formula, symmetry, case, functional, computed band gap [eV], experiment
monoclinic As₂Ba₃Sb₂SrZn₂, Pm, -, GW (G0W0@r2SCAN), 1.1, -
trigonal Ag₃Ga₃S₃SeTe₂, P31m, on the lattice of In3Ga3S3Te2Se, HSE06+D3(BJ), 0.0, -
Mg2Si2P3Bi, C2, -, GW (G0W0@LDA), 1.3, -
monoclinic Ge₂O₈SiSn, P2/m, -, HSE06, 3.9, -
orthorhombic BaCd₂F₆, Immm, -, HSE06, 5.8, -
MgO, -, "+1.6% uniaxial strain along [110], other dimensions held", GW (G0W0@r2SCAN), 7.5, unstrained MgO (Fm-3m): band gap = 7.8 eV (direct)
Li5Cu3, P4/mmm, -, TM, 0.0, -
monoclinic AgBaNaS₂SnTe₂, C2, -, rev-vdW-DF2, 1.0, -